1. amorphous InGaO_x (In/Ga = 1/1), In atom (bonded to 6 O; 3.90 Å from the defect) at an O vacancy (charge +2; the missing O was bonded to 2 In and 1 Ga; nearest metals In at 2.3 Å, In at 2.4 Å, Ga at 3.3 Å, In at 3.4 Å and In at 3.6 Å): HSE06 on r2SCAN geometries (remark: such values missed their lab check, which had only other elements; a learned potential made the glass) quadrupole coupling C_Q of ¹¹⁵In -135 MHz